Sc₂Ru₂Si₂C in C2/m by DFT-r2SCAN → bulk resistivity times mean free path along the axis where the product is largest 23.6 ×10⁻¹⁶ Ω m²
Sc₄Ni₂IrCu in R3̄m by DFT-r2SCAN → n(Cu 3d) per atom summed over filled states 9.7, occupied Cu 3d band centre relative to EF -3.43 eV
DyAg₅F₈ in I4̄ by DFT-r2SCAN (remark: 4f levels left out) → computed E_gap 1.19 eV
Zr₃AuZn₂ in P4/mmm by DFT-r2SCAN → plasma frequency 3.22 eV, Fermi-surface rms average of vF 3.25 ×10⁵ m/s, electrical resistivity times electron MFP 16.8 ×10⁻¹⁶ Ω m², lowest free-carrier plasma energy 2.64 eV, maximum plasma frequency 3.47 eV, ρ0λ along the best axis 14.8 ×10⁻¹⁶ Ω m²